Q: What does PBEsol give for an isolated Mg atom adsorbed at the B-type ledge of Ti(0001) (triangular microfacet geometry) (remark: the same calculation in r2SCAN+rVV10 missed its lab check on barriers; the program warned about an electronic state)?
A: The hopping barrier for interlayer transport down the step, measured from the upper-edge site is 0.827 eV and the energy barrier for an adatom at the upper step edge to descend by exchange with a step-edge atom is 0.588 eV.